{"compound": "AuSn5Ge", "space_group": "#166", "method": "DFT-r2SCAN", "ρ [g/cc]": 6.86, "energy relative to competing phases [meV/atom]": 39, "cohesive energy [eV atom⁻¹]": 3.37, "DOS at the Fermi level [per eV per atom]": 0.14}
{"compound": "AgCo(SeO3)2", "space_group": "P21/c", "method": "r2SCAN+U", "ρ [g/cc]": 5.56, "energy relative to competing phases [meV/atom]": 28}
{"compound": "Cs4CaCr3I12", "space_group": "#204", "method": "r2SCAN+rVV10", "ρ [g/cc]": 4.74, "energy relative to competing phases [meV/atom]": 26, "cohesive energy [eV atom⁻¹]": 2.96}
{"compound": "Sc2SnGe", "space_group": "Imma", "method": "DFT-r2SCAN", "ρ [g/cc]": 5.46, "energy relative to competing phases [meV/atom]": 75, "cohesive energy [eV atom⁻¹]": 4.52, "DOS at the Fermi level [per eV per atom]": 0.75}
{"compound": "YCoSi", "space_group": "#194", "method": "DFT-r2SCAN", "ρ [g/cc]": 5.44, "energy relative to competing phases [meV/atom]": 140, "cohesive energy [eV atom⁻¹]": 5.08, "DOS at the Fermi level [per eV per atom]": 0.76}
{"compound": "KYP2O7", "space_group": "#14", "method": "r2SCAN+rVV10", "ρ [g/cc]": 3.00, "energy relative to competing phases [meV/atom]": 26, "cohesive energy [eV atom⁻¹]": 5.87}
{"compound": "BaZn3O4", "space_group": "#152", "method": "DFT-r2SCAN", "ρ [g/cc]": 5.94, "energy relative to competing phases [meV/atom]": 36, "cohesive energy [eV atom⁻¹]": 4.14}
{"compound": "Nb3Ru5B2", "space_group": "#127", "method": "DFT-r2SCAN", "ρ [g/cc]": 10.08, "energy relative to competing phases [meV/atom]": -57, "cohesive energy [eV atom⁻¹]": 6.83, "DOS at the Fermi level [per eV per atom]": 0.20}
{"compound": "NiAuSn2Bi4", "space_group": "#31", "method": "r2SCAN+rVV10", "ρ [g/cc]": 10.54, "energy relative to competing phases [meV/atom]": 158, "cohesive energy [eV atom⁻¹]": 3.18, "DOS at the Fermi level [per eV per atom]": 0.42}
{"compound": "Zn2PdIrS5", "space_group": "#1", "method": "r2SCAN+rVV10", "ρ [g/cc]": 5.94, "energy relative to competing phases [meV/atom]": 127, "cohesive energy [eV atom⁻¹]": 4.01}
{"compound": "Ta3WCoNi3B4", "space_group": "Pm", "method": "DFT-r2SCAN", "ρ [g/cc]": 13.07, "energy relative to competing phases [meV/atom]": 0, "cohesive energy [eV atom⁻¹]": 6.87, "DOS at the Fermi level [per eV per atom]": 0.13}
{"compound": "Co2Au2O5", "space_group": "Cm", "method": "r2SCAN+U", "ρ [g/cc]": 9.85, "energy relative to competing phases [meV/atom]": 225, "DOS at the Fermi level [per eV per atom]": 0.36}
{"compound": "AgAu(OH)2", "space_group": "#1", "method": "r2SCAN+rVV10", "ρ [g/cc]": 8.36, "energy relative to competing phases [meV/atom]": 57, "cohesive energy [eV atom⁻¹]": 3.46, "DOS at the Fermi level [per eV per atom]": 0.07}
{"compound": "Y4Be4(BO4)[B3O8(OH)2](OH)6", "space_group": "P1", "method": "r2SCAN+rVV10", "ρ [g/cc]": 3.90, "energy relative to competing phases [meV/atom]": 44, "cohesive energy [eV atom⁻¹]": 5.94}
{"compound": "Rh2Si2Se", "space_group": "#62", "method": "r2SCAN+rVV10", "ρ [g/cc]": 7.22, "energy relative to competing phases [meV/atom]": 165, "cohesive energy [eV atom⁻¹]": 5.38, "DOS at the Fermi level [per eV per atom]": 0.41}
{"compound": "Zn2Fe2Tc2O9", "space_group": "#165", "method": "DFT-r2SCAN", "ρ [g/cc]": 6.15, "energy relative to competing phases [meV/atom]": 39, "cohesive energy [eV atom⁻¹]": 4.98}
{"compound": "TiGeO4", "space_group": "#14", "method": "DFT-r2SCAN", "ρ [g/cc]": 5.18, "cohesive energy [eV atom⁻¹]": 5.85}
{"compound": "YAl3S6", "space_group": "#14", "method": "r2SCAN+rVV10", "ρ [g/cc]": 3.28, "energy relative to competing phases [meV/atom]": 13, "cohesive energy [eV atom⁻¹]": 4.95}
{"compound": "Si4Se9", "space_group": "P21", "method": "r2SCAN+rVV10", "ρ [g/cc]": 3.76, "cohesive energy [eV atom⁻¹]": 3.77}
{"compound": "Hf6AlP2", "space_group": "#189", "method": "r2SCAN+rVV10", "ρ [g/cc]": 11.61, "energy relative to competing phases [meV/atom]": 43, "cohesive energy [eV atom⁻¹]": 6.49, "DOS at the Fermi level [per eV per atom]": 0.24}
{"compound": "TiTe5", "space_group": "Cmcm", "system": "no spin", "method": "r2SCAN+rVV10", "ρ [g/cc]": 5.94, "cohesive energy [eV atom⁻¹]": 3.32, "DOS at the Fermi level [per eV per atom]": 0.115}
{"compound": "Ca2RhSi", "space_group": "#9", "method": "DFT-r2SCAN", "ρ [g/cc]": 3.70, "energy relative to competing phases [meV/atom]": 23, "cohesive energy [eV atom⁻¹]": 4.25, "DOS at the Fermi level [per eV per atom]": 0.48}
{"compound": "Ga4SnSb2Se", "space_group": "I-42m", "method": "r2SCAN+rVV10", "ρ [g/cc]": 5.44, "energy relative to competing phases [meV/atom]": 47, "cohesive energy [eV atom⁻¹]": 3.21}
{"compound": "garnet-type Sr3Y2Ge3O12", "method": "DFT-r2SCAN", "ρ [g/cc]": 5.01, "energy relative to competing phases [meV/atom]": -42, "cohesive energy [eV atom⁻¹]": 5.87}
{"compound": "BiMoS3", "space_group": "#143", "method": "r2SCAN+rVV10", "ρ [g/cc]": 5.87, "energy relative to competing phases [meV/atom]": 45, "cohesive energy [eV atom⁻¹]": 4.26, "DOS at the Fermi level [per eV per atom]": 0.11}
{"compound": "Y2Mn2Te5", "space_group": "#12", "method": "r2SCAN+rVV10", "ρ [g/cc]": 5.19, "energy relative to competing phases [meV/atom]": 45, "cohesive energy [eV atom⁻¹]": 4.27}
{"compound": "BiGa2O5", "space_group": "#2", "method": "r2SCAN+rVV10", "ρ [g/cc]": 7.68, "energy relative to competing phases [meV/atom]": 122, "cohesive energy [eV atom⁻¹]": 4.52}
{"compound": "Cr2CoGa", "space_group": "#164", "method": "DFT-r2SCAN", "ρ [g/cc]": 7.65, "energy relative to competing phases [meV/atom]": -1, "cohesive energy [eV atom⁻¹]": 3.73, "DOS at the Fermi level [per eV per atom]": 0.35}
{"compound": "BiScTe3", "space_group": "P21/m", "method": "r2SCAN+rVV10", "ρ [g/cc]": 6.42, "energy relative to competing phases [meV/atom]": 26, "cohesive energy [eV atom⁻¹]": 3.68}
{"compound": "MgMn3CoNi3", "space_group": "#166", "method": "DFT-r2SCAN", "ρ [g/cc]": 7.11, "energy relative to competing phases [meV/atom]": 33, "cohesive energy [eV atom⁻¹]": 3.98, "DOS at the Fermi level [per eV per atom]": 0.18}
{"compound": "Cd5SeS4", "space_group": "#160", "method": "r2SCAN+rVV10", "ρ [g/cc]": 4.98, "energy relative to competing phases [meV/atom]": 7, "cohesive energy [eV atom⁻¹]": 2.93}
{"compound": "MoGa2Si", "space_group": "#15", "method": "DFT-r2SCAN", "ρ [g/cc]": 6.26, "energy relative to competing phases [meV/atom]": 123, "cohesive energy [eV atom⁻¹]": 4.16, "DOS at the Fermi level [per eV per atom]": 0.26}